Simulation summary

1. Ta3Mo in I4/mmm, (100) facet, thickness t = 6.9 Å: LDA calculated energy band gap 0.0 eV
2. ZrV2Ga4 in I4/mmm: HSE12s calculated energy band gap 0.0 eV
3. Co2PtNi3Al6, (100) thin film, thickness ≈ 12 Å, indexed as {102} in the underlying tetragonal cell: HSE06 calculated energy band gap 0.0 eV
4. LaAlO3 in Imma: rSCAN calculated energy band gap 4.2 eV; vs experiment: LaAlO3 (perovskite, R-3c): band gap 5.6 eV